At the HSEsol level, Ti2GeO6 (No. 72) shows a formation energy from the elements of -2.68 eV per atom.
According to DFT-HSE06, Gd8AgGa7O24 (P-1) has a calculated energy band gap of 1.76 eV.
At the DFT-r2SCAN level, Ni6Sr3As2P4 (No. 71) shows a magnetic moment of 0.00 μ_B/atom.
According to DFT-r2SCAN, the (001) surface of YThSi2 (Pmma) (remark: on the Th side of (001)) has a r2SCAN N2(g) dissociative chemisorption barrier of 0.00 eV.